La2YGa3Al2O12 (I4_1/acd, No. 142) by HSE06 => theoretical band gap 5.3 eV
Ca6NbO8 (Cmmm), gap: G0W0, wavelength: 589, thickness: 500 by r2SCAN with independent particles and G0W0's gap, where absorption reaches 1 per μm (remark: by direct transitions alone, 1.15 eV above the indirect gap) => photon energy at which absorption reaches 1 per μm 3.08 eV
sodium superoxide (NaO2) (C2/c, No. 15) by HSE06+D3 => largest atomic moment 0.31 μB, magnetisation 0.00 T
Rb2CuVO4 (Pmn2_1, No. 31) by HSE06 => theoretical least direct gap 4.46 eV, density 3.06 g/cm³, energy above competing phases 52 meV/atom
Hf4CN3 (R-3m, No. 166) by r2SCAN, for the best-conducting or the mean polarisation (remark: above a zero of ε1 at 2.86 eV that is too damped to count) => energy of the lowest plasmon for the best-conducting or the mean polarisation 18.68 eV
MnTaO4 (Cmmm, No. 65) by HSE06 => theoretical band gap 2.9 eV
dihafnium silicide (Hf2Si) (I4/mcm, No. 140) by r2SCAN => volume 19 Å³/atom
BeZn3Al4Sb4Te4 (Pm, No. 6) by HSE06 => theoretical band gap 2.1 eV